{"formula": "elemental silicon", "case": "substitutional arsenic neighboring substitutional platinum, charge -1, spin 1, about C3v symmetry, nucleus: Pt with 3 Si at 2.31 Å and 1 As at 2.42 Å, part of the defect and with the most spin", "xc": "r2SCAN on HSE06 geometries", "remark": "transition-metal guests' couplings missed their lab check; the ground state is unsure; sensitive to the k-mesh; the orbital term is left out, and may be large; in a test radical the isotropic part was over 25% off the all-electron value", "axial component (A∥ − A_iso)/2 of the ¹⁹⁵Pt hyperfine tensor [MHz]": -132}